Simulation summary

compound & symmetry & theory & remark & result \\
\hline
Zr$_{6}$AgO (zirconium silver oxide) & P$\bar{1}$ & r²SCAN & - & heat of formation -0.69 eV per atom \\
BaSr2In6O12 & P-6 & r2SCAN shifted to the HSE06 gap & - & photon energy hν at the 1 per micron onset of direct absorption 3.80 eV; calculated absorption edge offset above E$_{g}$ 0.34 eV; photon energy hν at the 10 per micron onset of direct absorption 4.49 eV; α$_{direct}$ at λ = 589 nm 0.00 per μm; maximum theoretical PV efficiency for a 0.5-micrometer-thick absorber (direct absorption only) 0.5 % \\
Bi$_{2}$CuS$_{5}$Sb & Cmc2$_{1}$ & r²SCAN & - & hull distance 64 meV atom⁻¹; cohesive energy per atom 3.18 eV per atom; calculated density 5.98 g/cc; energy of formation including the spin-orbit interaction -0.255 eV per atom \\
Sr$_{3}$LaPt$_{8}$ intermetallic & R3m & r²SCAN & - & ρλ along the worst axis 12.2 ×10⁻¹⁶ Ω m² \\
La2FeCuN & P4/mmm & r²SCAN & - & L* value 74; CIELAB a* -2; b* 0.00; CIE 1976 a,b chroma 2 \\
O$_{12}$P$_{4}$RbTb & P2$_{1}$/c & HSE & 4f levels left out & calculated energy band gap 7.56 eV \\
RbNa2CeF6 & R3 & HSE & - & calculated minimum direct energy gap 4.37 eV \\
Sr2Bi2S5 & P-3m1 & r2SCAN+rVV10 & - & C11 93.9 GPa; C12 26.7 GPa; C13 23.9 GPa; C33 46.9 GPa; C44 23.8 GPa; C14 -11.0 GPa \\
Ba$_{5}$SrIn$_{3}$ intermetallic & P6$_{3}$/mcm & r²SCAN & - & modulus of the indium nuclear quadrupole coupling e²Qq/h 51.1 MHz; highest ν$_{NQR}$(In) 8.08 MHz \\
Cs$_{3}$RbPu$_{2}$Br$_{9}$ (cesium rubidium plutonium bromide) & C2/m & r2SCAN+U & - & Pu 6d PDOS at E$_{F}$ (states/eV/Pu atom) 0.027; Pu 5f PDOS at E$_{F}$ (states/eV/Pu atom) 2.99; Br 4p PDOS at E$_{F}$ (states/eV/Br atom) 0.025 \\
NaV$_{2}$O$_{4}$ (sodium vanadium oxide) & C2/c & HSE & - & largest unsigned sphere-projected magnetic moment among vanadium sites 1.16 μ_B \\
Sc6SiTe3S2 & C2/m & r²SCAN & - & DOS at E$_{F}$ with SOC 0.47 per eV per atom \\
Ba$_{2}$Pd$_{4}$In$_{3}$Bi intermetallic & P$\bar{4}$m2 & r²SCAN & - & ρλ along the worst axis 63.0 ×10⁻¹⁶ Ω m² \\
La$_{2}$Ir$_{4}$AuSb$_{3}$ (lanthanum iridium gold antimonide) & P$\bar{4}$m2 & r²SCAN & - & position of the reflectivity dip 620 nm; minimum reflectance of the dip 46 % \\
Ag$_{2}$BaF$_{8}$Si & P2/m & r²SCAN & - & principal component of the electric field gradient at the silver site 11.4 ×10²¹ V/m²; Ag-site field-gradient asymmetry parameter 0.22; principal component of the electric field gradient at the barium site -16.9 ×10²¹ V/m²; Ba-site field-gradient asymmetry parameter 0.86; modulus of the barium nuclear quadrupole coupling e²Qq/h 96.6 MHz; highest ν$_{NQR}$(Ba) 53.9 MHz \\
Ti$_{2}$TaGe$_{6}$ (titanium tantalum germanide) & C222 & r²SCAN & - & 3d orbital population per Ti atom (occupied states) 3.0; occupied Ti 3d band center relative to the Fermi level -1.69 eV; 5d orbital population per Ta atom (occupied states) 4.2; occupied Ta 5d band center relative to the Fermi level -2.53 eV; 4s orbital population per Ge atom (occupied states) 1.4; occupied Ge 4s band center relative to the Fermi level -8.50 eV \\